When ordered Ba0.5Ca0.5ZrO3 (space group P4/mmm) is calculated with rigid-ion Morse (force field), the elastic stiffness constant C$_{44}$ is 65.71 GPa, the Poisson's ratio ν$_H$ in the Hill approximation is 0.273, the polycrystalline longitudinal sound velocity is 7.708 km s⁻¹, the isotropic aggregate V$_S$ is 4.307 km s⁻¹ and the Debye characteristic temperature from elastic data is 586.8 K.

When half-Heusler SnAuMg is calculated with DFT-PBE, the elastic stiffness constant C$_{44}$ is 31.31 GPa, the Poisson's ratio ν$_H$ in the Hill approximation is 0.323, the polycrystalline longitudinal sound velocity is 3.557 km s⁻¹, the isotropic aggregate V$_S$ is 1.818 km s⁻¹ and the Debye characteristic temperature from elastic data is 213.3 K.

We ran PET-OMat-S (machine-learned potential) on TaNbC2 (space group P-6m2) and found that its elastic stiffness constant C$_{44}$ is 104.3 GPa.

When MgCdSnGeO6 (space group R3) is calculated with SevenNet-l3i5 (machine-learned potential), the elastic stiffness constant C$_{44}$ is 44.09 GPa, the Poisson's ratio ν$_H$ in the Hill approximation is 0.306, the polycrystalline longitudinal sound velocity is 5.969 km s⁻¹, the isotropic aggregate V$_S$ is 3.156 km s⁻¹ and the Debye characteristic temperature from elastic data is 462.8 K.

When SnGe$_4$ (space group I-4m2, tetragonal) is calculated with SevenNet-l3i5 (machine-learned potential), the elastic stiffness constant C$_{44}$ is 20.65 GPa.

When SnCSi$_6$ (space group R3m, rhombohedral) is calculated with GFN1-xTB (tight binding), the elastic stiffness constant C$_{44}$ is 26.89 GPa, the Poisson's ratio ν$_H$ in the Hill approximation is 0.357, the Vickers hardness H$_V$ from an empirical formula is 4.643 GPa, the polycrystalline longitudinal sound velocity is 6.632 km s⁻¹, the isotropic aggregate V$_S$ is 3.128 km s⁻¹ and the Debye characteristic temperature from elastic data is 387.6 K.

When AlNO$_4$ (space group P3$_1$21, trigonal) is calculated with MACE-MPA-0+D3(BJ) (machine-learned potential), the elastic stiffness constant C$_{44}$ is 49.11 GPa.

We ran PET-OMAD-S (machine-learned potential) on Al$_2$InP$_3$ (space group P3m1, trigonal) and found that its elastic stiffness constant C$_{44}$ is 31.61 GPa, its Poisson's ratio ν$_H$ in the Hill approximation is 0.293, its Vickers hardness H$_V$ from an empirical formula is 5.497 GPa, its polycrystalline longitudinal sound velocity is 6.152 km s⁻¹, its isotropic aggregate V$_S$ is 3.327 km s⁻¹ and its Debye characteristic temperature from elastic data is 394.4 K.